Simulation summary

Hg3AsSe4I (P63mc) (at 300 K) was studied in r²SCAN+rVV10, where its phonon frequency below which 50% of the heat is carried equals 18 cm⁻¹ and its phonon frequency below which 90% of the heat is carried equals 39 cm⁻¹.